Q: What does HSE06 (relaxed in HSE06) + transition-state theory with r2SCAN prefactors give for missing oxygen atom in a low-density amorphous InGaZnO4 network of 4.75 g/cm³ (mean over sites) (remark: a learned potential made the glass; not checked against measurements)?
A: The log10 of the lowest-barrier hop's rate per second (charge +2, the vacancy moves, at 100 °C) is 3.4, the log10 of the lowest-barrier hop's rate per second (charge +2, the vacancy moves, at 250 °C) is 6.1 and the log10 of the lowest-barrier hop's rate per second (charge +2, the vacancy moves, at 400 °C) is 7.7.

Q: What does HISS + transition-state theory with r2SCAN prefactors give for V_OH defect (one H inside an O vacancy) in a-In-Ga-Zn-O with In:Ga:Zn = 3:1:2 (mean over sites) (remark: a learned potential made the glass; not checked against measurements; in r2SCAN it would probably ionise first at some sites)?
A: The log10 of the lowest-barrier hop's rate per second (charge +1, H moves among the metals, at 100 °C) is -9.1, the log10 of the lowest-barrier hop's rate per second (charge +1, H moves among the metals, at 250 °C) is -2.9 and the log10 of the lowest-barrier hop's rate per second (charge +1, H moves among the metals, at 400 °C) is 0.6.

Task: estimate the DD-PBE0 + transition-state theory with r2SCAN prefactors result for H at an interstitial site in amorphous In-Ga-Zn oxide (In:Ga:Zn = 4:2:3 at. ratio) (mean over sites) (remark: a learned potential made the glass; not checked against measurements).
Answer: log10 of the lowest-barrier hop's rate per second (charge +1, the proton moves to another O, at 100 °C) 5.0, log10 of the lowest-barrier hop's rate per second (charge +1, the proton moves to another O, at 250 °C) 7.2 and log10 of the lowest-barrier hop's rate per second (charge +1, the proton moves to another O, at 400 °C) 8.5

Q: What does HSE06 (relaxed in HSE06) + transition-state theory with r2SCAN prefactors give for (H2)_i in amorphous In–Ga–Zn–O (In:Ga:Zn = 4:1:1) (mean over sites beside voids) (remark: a learned potential made the glass; not checked against measurements)?
A: The log10 of the lowest-barrier hop's rate per second (charge 0, from H2 to one H on metal and a hydroxyl, at 100 °C) is 6.1, the log10 of the lowest-barrier hop's rate per second (charge 0, from H2 to one H on metal and a hydroxyl, at 250 °C) is 7.9 and the log10 of the lowest-barrier hop's rate per second (charge 0, from H2 to one H on metal and a hydroxyl, at 400 °C) is 8.8.

Q: What does HISS + transition-state theory with r2SCAN prefactors give for (H2)_i in amorphous In–Ga–Zn–O (In:Ga:Zn = 1:4:1) (mean over sites beside voids) (remark: a learned potential made the glass; not checked against measurements)?
A: The log10 of the lowest-barrier hop's rate per second (charge 0, from H2 to one H on metal and a hydroxyl, at 100 °C) is 0.2, the log10 of the lowest-barrier hop's rate per second (charge 0, from H2 to one H on metal and a hydroxyl, at 250 °C) is 3.6 and the log10 of the lowest-barrier hop's rate per second (charge 0, from H2 to one H on metal and a hydroxyl, at 400 °C) is 5.4.

Q: What does HSE06 (relaxed in HSE06) + transition-state theory with r2SCAN prefactors give for an interstitial H2 molecule in amorphous In-Ga-Zn oxide (In:Ga:Zn = 5:1:3) (mean over sites beside voids) (remark: a learned potential made the glass; not checked against measurements)?
A: The log10 of the lowest-barrier hop's rate per second (charge 0, from H2 to one H on metal and a hydroxyl, at 100 °C) is 7.4, the log10 of the lowest-barrier hop's rate per second (charge 0, from H2 to one H on metal and a hydroxyl, at 250 °C) is 8.8 and the log10 of the lowest-barrier hop's rate per second (charge 0, from H2 to one H on metal and a hydroxyl, at 400 °C) is 9.5.

Task: estimate the r2SCAN + transition-state theory result for an O vacancy holding one H in amorphous In-Ga-Zn oxide (In:Ga:Zn = 1:1:4) (mean over sites) (remark: a learned potential made the glass; not checked against measurements; in r2SCAN it would probably ionise first at some sites).
Answer: log10 of the lowest-barrier hop's rate per second (charge +1, from H on metal to a hydroxyl, at 100 °C) -2.5, log10 of the lowest-barrier hop's rate per second (charge +1, from H on metal to a hydroxyl, at 250 °C) 1.9 and log10 of the lowest-barrier hop's rate per second (charge +1, from H on metal to a hydroxyl, at 400 °C) 4.5

Task: estimate the HISS + transition-state theory with r2SCAN prefactors result for interstitial H in amorphous In-Zn-O with an In/Zn atomic ratio of 2/1 (mean over sites) (remark: a learned potential made the glass; not checked against measurements; only 9 of 32 sites gave a value; in r2SCAN it would probably ionise first at most sites; a larger cell would probably lower r2SCAN's barrier at most sites).
Answer: log10 of the lowest-barrier hop's rate per second (charge -1, from H on metal to a hydroxyl, at 100 °C) -5.3, log10 of the lowest-barrier hop's rate per second (charge -1, from H on metal to a hydroxyl, at 250 °C) 0.1 and log10 of the lowest-barrier hop's rate per second (charge -1, from H on metal to a hydroxyl, at 400 °C) 3.2

Task: estimate the DD-PBE0 + transition-state theory with r2SCAN prefactors result for O vacancy in amorphous In–Ga–Zn–O with a cation ratio In:Ga:Zn of 2:1:2 (mean over sites) (remark: a learned potential made the glass; not checked against measurements).
Answer: log10 of the lowest-barrier hop's rate per second (charge +2, the vacancy moves, at 100 °C) 4.6, log10 of the lowest-barrier hop's rate per second (charge +2, the vacancy moves, at 250 °C) 7.1 and log10 of the lowest-barrier hop's rate per second (charge +2, the vacancy moves, at 400 °C) 8.4

Task: estimate the r2SCAN + transition-state theory result for a V_O+2H complex in a-InGaZnO (In:Ga:Zn = 1:3:2) (mean over sites) (remark: a learned potential made the glass; not checked against measurements).
Answer: log10 of the lowest-barrier hop's rate per second (charge 0, from two H on metals to H2, at 100 °C) -3.1, log10 of the lowest-barrier hop's rate per second (charge 0, from two H on metals to H2, at 250 °C) 1.7 and log10 of the lowest-barrier hop's rate per second (charge 0, from two H on metals to H2, at 400 °C) 4.4

Task: estimate the r2SCAN + transition-state theory result for H2 as a molecular interstitial in an amorphous oxide with cation composition Ga:Zn = 5:1 (mean over sites beside voids) (remark: a learned potential made the glass; not checked against measurements).
Answer: log10 of the lowest-barrier hop's rate per second (charge 0, from H2 to one H on metal and a hydroxyl, at 100 °C) 0.6, log10 of the lowest-barrier hop's rate per second (charge 0, from H2 to one H on metal and a hydroxyl, at 250 °C) 3.9 and log10 of the lowest-barrier hop's rate per second (charge 0, from H2 to one H on metal and a hydroxyl, at 400 °C) 5.6

Q: What does r2SCAN + transition-state theory give for an O vacancy occupied by two H in amorphous In-Ga oxide with In:Ga = 1:5 (mean over sites) (remark: a learned potential made the glass; not checked against measurements)?
A: The log10 of the lowest-barrier hop's rate per second (charge 0, from two H on metals to one H on metal and a hydroxyl, at 100 °C) is -1.0, the log10 of the lowest-barrier hop's rate per second (charge 0, from two H on metals to one H on metal and a hydroxyl, at 250 °C) is 3.0 and the log10 of the lowest-barrier hop's rate per second (charge 0, from two H on metals to one H on metal and a hydroxyl, at 400 °C) is 5.2.

Q: What does r2SCAN + transition-state theory give for an O vacancy holding two H in amorphous In-Ga oxide (In:Ga = 2:1) (mean over sites) (remark: a learned potential made the glass; not checked against measurements; in r2SCAN it would probably ionise first at most sites)?
A: The log10 of the lowest-barrier hop's rate per second (charge 0, H moves among the metals, at 100 °C) is 0.9, the log10 of the lowest-barrier hop's rate per second (charge 0, H moves among the metals, at 250 °C) is 4.4 and the log10 of the lowest-barrier hop's rate per second (charge 0, H moves among the metals, at 400 °C) is 6.4.

Q: What does DD-PBE0 + transition-state theory with r2SCAN prefactors give for an O vacancy occupied by two H in amorphous In-Ga oxide with In:Ga = 3:1 (mean over sites) (remark: a learned potential made the glass; not checked against measurements; in r2SCAN it would probably ionise first at some sites)?
A: The log10 of the lowest-barrier hop's rate per second (charge 0, H moves among the metals, at 100 °C) is 2.8, the log10 of the lowest-barrier hop's rate per second (charge 0, H moves among the metals, at 250 °C) is 5.8 and the log10 of the lowest-barrier hop's rate per second (charge 0, H moves among the metals, at 400 °C) is 7.4.

Task: estimate the DD-PBE0 + transition-state theory with r2SCAN prefactors result for H2 as a molecular interstitial in an amorphous oxide with cation composition In:Zn = 1:1 (mean over sites beside voids) (remark: a learned potential made the glass; not checked against measurements).
Answer: log10 of the lowest-barrier hop's rate per second (charge 0, H2 moves to another place, at 100 °C) -2.8, log10 of the lowest-barrier hop's rate per second (charge 0, H2 moves to another place, at 250 °C) 1.5 and log10 of the lowest-barrier hop's rate per second (charge 0, H2 moves to another place, at 400 °C) 3.9

Task: estimate the HSE06 + transition-state theory with r2SCAN prefactors result for H at an interstitial site in amorphous In-Ga-Zn oxide (In:Ga:Zn = 1:2:1 at. ratio) (mean over sites) (remark: a learned potential made the glass; not checked against measurements; in r2SCAN it would probably ionise first at some sites).
Answer: log10 of the lowest-barrier hop's rate per second (charge -1, H moves among the metals, at 100 °C) 1.6, log10 of the lowest-barrier hop's rate per second (charge -1, H moves among the metals, at 250 °C) 4.9 and log10 of the lowest-barrier hop's rate per second (charge -1, H moves among the metals, at 400 °C) 6.7

Task: estimate the HSE06 + transition-state theory with r2SCAN prefactors result for an O vacancy in amorphous In-Zn oxide (In:Zn = 1:5) (mean over sites) (remark: a learned potential made the glass; not checked against measurements).
Answer: log10 of the lowest-barrier hop's rate per second (charge +2, the vacancy moves, at 100 °C) 4.2, log10 of the lowest-barrier hop's rate per second (charge +2, the vacancy moves, at 250 °C) 6.7 and log10 of the lowest-barrier hop's rate per second (charge +2, the vacancy moves, at 400 °C) 8.1

Q: What does HSE06 (relaxed in HSE06) + transition-state theory with r2SCAN prefactors give for an O vacancy in amorphous Ga-Zn oxide (Ga:Zn = 1:2) (mean over sites) (remark: a learned potential made the glass; not checked against measurements)?
A: The log10 of the lowest-barrier hop's rate per second (charge +2, the vacancy moves, at 100 °C) is 3.0, the log10 of the lowest-barrier hop's rate per second (charge +2, the vacancy moves, at 250 °C) is 5.9 and the log10 of the lowest-barrier hop's rate per second (charge +2, the vacancy moves, at 400 °C) is 7.5.

Task: estimate the DD-PBE0 + transition-state theory with r2SCAN prefactors result for H2 as a molecular interstitial in an amorphous oxide with cation composition Ga:Zn = 2:1 (mean over sites beside voids) (remark: a learned potential made the glass; not checked against measurements).
Answer: log10 of the lowest-barrier hop's rate per second (charge 0, H2 moves to another place, at 100 °C) 1.1, log10 of the lowest-barrier hop's rate per second (charge 0, H2 moves to another place, at 250 °C) 4.2 and log10 of the lowest-barrier hop's rate per second (charge 0, H2 moves to another place, at 400 °C) 5.9

Task: estimate the HISS + transition-state theory with r2SCAN prefactors result for a V_O+2H complex in a-InGaZnO (In:Ga:Zn = 5:1:6) (mean over sites) (remark: a learned potential made the glass; not checked against measurements; a larger cell would probably lower r2SCAN's barrier at some sites).
Answer: log10 of the lowest-barrier hop's rate per second (charge 0, from two H on metals to one H on metal and a hydroxyl, at 100 °C) -5.9, log10 of the lowest-barrier hop's rate per second (charge 0, from two H on metals to one H on metal and a hydroxyl, at 250 °C) -0.4 and log10 of the lowest-barrier hop's rate per second (charge 0, from two H on metals to one H on metal and a hydroxyl, at 400 °C) 2.7

Q: What does HSE06 + transition-state theory with r2SCAN prefactors give for H at an interstitial site in amorphous In-Ga-Zn oxide (In:Ga:Zn = 1:3:6 at. ratio) (mean over sites) (remark: a learned potential made the glass; not checked against measurements; in r2SCAN it would probably ionise first at some sites)?
A: The log10 of the lowest-barrier hop's rate per second (charge -1, H moves among the metals, at 100 °C) is 2.8, the log10 of the lowest-barrier hop's rate per second (charge -1, H moves among the metals, at 250 °C) is 5.7 and the log10 of the lowest-barrier hop's rate per second (charge -1, H moves among the metals, at 400 °C) is 7.4.

Task: estimate the HSE06 (relaxed in HSE06) + transition-state theory with r2SCAN prefactors result for H at an interstitial site in amorphous In-Ga-Zn oxide (In:Ga:Zn = 2:1:1 at. ratio) (mean over sites) (remark: a learned potential made the glass; not checked against measurements).
Answer: log10 of the lowest-barrier hop's rate per second (charge +1, the proton moves to another O, at 100 °C) 4.4, log10 of the lowest-barrier hop's rate per second (charge +1, the proton moves to another O, at 250 °C) 6.8 and log10 of the lowest-barrier hop's rate per second (charge +1, the proton moves to another O, at 400 °C) 8.2

Q: What does HSE06 (relaxed in HSE06) + transition-state theory with r2SCAN prefactors give for H2 as a molecular interstitial in an amorphous oxide with cation composition In:Ga = 1:1 (mean over sites beside voids) (remark: a learned potential made the glass; not checked against measurements)?
A: The log10 of the lowest-barrier hop's rate per second (charge 0, from H2 to one H on metal and a hydroxyl, at 100 °C) is 5.0, the log10 of the lowest-barrier hop's rate per second (charge 0, from H2 to one H on metal and a hydroxyl, at 250 °C) is 7.0 and the log10 of the lowest-barrier hop's rate per second (charge 0, from H2 to one H on metal and a hydroxyl, at 400 °C) is 8.1.

Q: What does HSE06 + transition-state theory with r2SCAN prefactors give for V_OH defect (one H inside an O vacancy) in a-In-Ga-Zn-O with In:Ga:Zn = 2:3:1 (mean over sites) (remark: a learned potential made the glass; not checked against measurements; in r2SCAN it would probably ionise first at some sites)?
A: The log10 of the lowest-barrier hop's rate per second (charge +1, from H on metal to a hydroxyl, at 100 °C) is -3.2, the log10 of the lowest-barrier hop's rate per second (charge +1, from H on metal to a hydroxyl, at 250 °C) is 1.4 and the log10 of the lowest-barrier hop's rate per second (charge +1, from H on metal to a hydroxyl, at 400 °C) is 4.1.